Simulation summary

Compound & Space group & System & Method & Result \\
\hline
Co5Si & P4/mmm, no. 123 & double counting: fixed, kelvin: 600 & r²SCAN+DMFT at 600 K with a fixed double counting, paramagnetic & gap in the paramagnetic DMFT spectral function 0.0 eV \\
Nb3O4(PO4)2F & P21/c & - & r²SCAN+rVV10 & computed bandgap energy 2.98 eV \\
Pd3Au7 & C2/m & - & r2SCAN & density 16.90 g/cm3; decomposition energy ΔE_d (compound minus competing phases) 5 meV atom⁻¹; E_coh 3.72 eV per atom; DOS at E_F 0.29 per eV per atom \\
YSbO3 & R-3, no. 148 & - & r²SCAN+rVV10 & V/N 17.9 Å3/atom \\